Computed values

Formula  Symmetry  Case  Theory  Remark  Configurational energy relative to the ordered R-3 structure containing 67% unlike pairs [meV per atom]
BaGa2GeO6  R-3  ordering with R-3 symmetry, 33% of pairs unlike  TM  doubtful: it includes the strain energy of another functional's geometry  83.62